Formula & System & Method & Remark & Isolated-step energy per unit length (extrapolated from terrace widths of 3.8 to 13.3 Å) [meV/Å] \\
\hline
nickel disilicide & loosely packed step along the [112̄] direction on the (111) facet, fluorite structure, unreconstructed, single-layer step & RPBE on rescaled PBEsol geometries & the same calculation in r2SCAN+rVV10 missed its lab check & 135.6 \\